Simulation summary

Q: What does r2SCAN+rVV10 give for MnNi2Bi [P4/mmm, No. 123]?
A: The highest magnetic moment on any atom is 3.93 μ_B, the μ_0M is 0.00 T, the modulus of the electron spin polarization P(E_F) is 0.00 % and the energy change from FM to the most stable non-FM ordering is -32 meV per magnetic atom.

Task: estimate the r2SCAN meta-GGA result for Ta8MnB18 [R-3m, No. 166].
Answer: highest magnetic moment on any atom 3.50 μ_B, μ_0M 0.00 T, modulus of the electron spin polarization P(E_F) 0.00 % and energy change from FM to the most stable non-FM ordering -76 meV per magnetic atom